* Ca7Zr2Mg amorphous alloy: r²SCAN (remark: a learned potential made the glass; the alloy has partly unmixed; this method failed its lab check) total thermal conductivity (T = 600 K) 13.3 W/m-K